formula & system & functional & remark & result \\
\hline
amorphous InGaZnO4 of low density (4.75 g/cm³) & O atom (neighbours Ga at 1.83 Å (which has 4 O), Ga at 1.85 Å (4 O), In at 2.18 Å (5 O), In at 2.40 Å (6 O); 2.96 Å from the defect) at interstitial H (charge -1; as H on metal; nearest metals Ga at 1.6 Å, In at 2.9 Å, Zn at 2.9 Å, In at 3.1 Å and Zn at 3.1 Å) & LAK on r²SCAN geometries & such values missed their lab check; a learned potential made the glass; the structure isn't a minimum in HSE06; usually not the lowest form at this charge; includes a lasting rearrangement of the glass; the sign means little, as η is near 1 & quadrupole coupling C_Q of ¹⁷O 2.35 MHz; field-gradient asymmetry η 0.94 \\
amorphous InGaZnO_x (In/Ga/Zn molar ratio 2/1/2) & O atom (bonded to 1 In, 1 Ga and 2 Zn at 1.84 to 2.27 Å), quenched, defect-free, sample ID 1 & r²SCAN with semicore states & such values missed their lab check; a learned potential made the glass & quadrupole coupling C_Q of ¹⁷O -3.97 MHz \\
amorphous In-Ga-Zn oxide (In:Ga:Zn = 4:2:3) & O atom (bonded to 4 In; 2.87 Å from the defect) at an O vacancy holding one H (charge +1; as H on metal; the missing O was bonded to 2 In and 1 Zn; nearest metals In at 2.0 Å, Zn at 2.1 Å, In at 2.1 Å, Ga at 3.5 Å and In at 3.5 Å) & LAK on r²SCAN geometries & such values missed their lab check; a learned potential made the glass & quadrupole coupling C_Q of ¹⁷O 2.31 MHz \\
amorphous InGaZnO_x (In/Ga/Zn molar ratio 1/4/1) & O atom (bonded to 3 Ga at 1.83 to 1.96 Å), quenched, defect-free, sample ID 2 & r²SCAN & such values missed their lab check; a learned potential made the glass & quadrupole coupling C_Q of ¹⁷O 5.17 MHz; field-gradient asymmetry η 0.66 \\
amorphous InGaZnO_x (In/Ga/Zn molar ratio 1/3/6) & O atom (bonded to 1 Ga and 2 Zn; 3.40 Å from the defect) at interstitial H (charge -1; as H on metal; nearest metals Zn at 1.7 Å, Zn at 1.7 Å, Zn at 2.9 Å, Ga at 3.0 Å and Zn at 3.3 Å) & r²SCAN & such values missed their lab check; a learned potential made the glass; usually not the lowest form at this charge; includes a lasting rearrangement of the glass; the sign means little, as η is near 1 & quadrupole coupling C_Q of ¹⁷O -4.13 MHz; field-gradient asymmetry η 0.99 \\
amorphous InGaZnO_x (In/Ga/Zn molar ratio 5/1/3) & O atom (bonded to 4 In; 3.53 Å from the defect) at an O vacancy (charge 0; the missing O was bonded to 2 In and 2 Zn; nearest metals Zn at 1.7 Å, Zn at 1.8 Å, In at 2.4 Å, In at 2.7 Å and Zn at 2.7 Å) & LAK on r²SCAN geometries & such values missed their lab check; a learned potential made the glass & quadrupole coupling C_Q of ¹⁷O -1.14 MHz \\
non-crystalline In$_2$O$_3$ & O atom (bonded to 3 In; 2.93 Å from the defect) at an O vacancy holding one H (charge +1; as H on metal; the missing O was bonded to 3 In; nearest metals In at 2.2 Å, In at 2.2 Å, In at 2.3 Å, In at 3.8 Å and In at 3.8 Å) & r²SCAN & such values missed their lab check; a learned potential made the glass & quadrupole coupling C_Q of ¹⁷O 5.09 MHz; field-gradient asymmetry η 0.69 \\
amorphous InGaZnO_x (In/Ga/Zn molar ratio 1/1/2) & O atom (bonded to 1 In, 1 Ga and 1 Zn at 1.81 to 2.16 Å), quenched, defect-free, sample ID 1 & LAK on r²SCAN geometries & such values missed their lab check; a learned potential made the glass & quadrupole coupling C_Q of ¹⁷O 4.37 MHz \\
amorphous InGaZnO_x (In/Ga/Zn molar ratio 2/1/1) & O atom (bonded to 2 In and 1 Zn; 3.77 Å from the defect) at interstitial H (charge -1; as a hydroxyl; nearest metals Zn at 2.3 Å, In at 2.6 Å, In at 2.7 Å, In at 3.0 Å and In at 3.0 Å) & HSE06 on r²SCAN geometries & such values missed their lab check; a learned potential made the glass; it may ionize in a larger cell; metals trap two of the electrons, and in HSE06 such forms are almost never as stable as charge +1 & quadrupole coupling C_Q of ¹⁷O 4.97 MHz \\
amorphous Ga2O3 & O atom (bonded to 3 Ga at 1.82 to 1.85 Å), defect-free, quenched sample 3 & r²SCAN & such values missed their lab check; a learned potential made the glass & quadrupole coupling C_Q of ¹⁷O 5.51 MHz; field-gradient asymmetry η 0.27 \\
amorphous In-Zn mixed oxide with a molar In-to-Zn ratio of 2:1 & O atom (bonded to 2 In and 2 Zn; 3.06 Å from the defect) at an O vacancy (charge 0; the missing O was bonded to 2 In and 2 Zn; nearest metals In at 1.7 Å, Zn at 2.2 Å, In at 2.4 Å, Zn at 2.6 Å and Zn at 3.3 Å) & LAK on r²SCAN geometries & such values missed their lab check; a learned potential made the glass & quadrupole coupling C_Q of ¹⁷O 2.28 MHz \\
amorphous InGaZnO_x (In/Ga/Zn molar ratio 2/1/3) & O atom (bonded to 1 In and 3 Zn at 1.88 to 2.31 Å), quenched, defect-free, sample ID 1 & HSE06 on r²SCAN geometries & such values missed their lab check; a learned potential made the glass & quadrupole coupling C_Q of ¹⁷O -3.39 MHz \\